Computed values

| Compound | Symmetry | Case | Theory | Remark | Substitution energy E_sub [eV] |
|---|---|---|---|---|---|
| BaAgSbSe3 | P2_1/m | Mg at the Sb position, 1 in 4 | r2SCAN+SOC | doubtful: it includes the strain energy of another functional's geometry | -2.1 |